## monoclinic Ag₇Cu₂ (C2/m)
r²SCAN results
remark: doubtful
mean density of states in a window of roughly ±0.4 eV centred on E_F: 0.249 states/eV per atom

## hexagonal Mn₄AuC₂As (P-6m2)
r2SCAN+rVV10 results
mean density of states in a window of roughly ±0.4 eV centred on E_F: 0.417 states/eV per atom
spin polarization ratio near the Fermi energy: -15.50 %
maximum local spin moment: 2.711 μB